PBEsol+DMFT gives Ca2CoO3 (space group P-3m1) (on the lattice of Ca2MnO3) a largest long-lived d-shell local moment in the paramagnetic state of 2.901 μ_B and a largest instantaneous d-shell magnetic moment of 2.920 μ_B.
PBEsol+DMFT predicts that YTi3 (space group P6_3/mmc) has a largest long-lived d-shell local moment in the paramagnetic state of 0.231 μ_B, a largest instantaneous d-shell magnetic moment of 1.687 μ_B and a quasiparticle mass enhancement factor m*/m_b of 1.244.
PBEsol+DMFT predicts that IrPtNiAl3 (space group P4mm) has a largest long-lived d-shell local moment in the paramagnetic state of 0.034 μ_B, a largest instantaneous d-shell magnetic moment of 0.919 μ_B and a quasiparticle mass enhancement factor m*/m_b of 1.056.
PBEsol+DMFT gives LaNi2As2 (space group I4/mmm) (+0.75% biaxial strain in the (001) plane) a largest long-lived d-shell local moment in the paramagnetic state of 0.036 μ_B, a largest instantaneous d-shell magnetic moment of 0.974 μ_B and a quasiparticle mass enhancement factor m*/m_b of 1.204.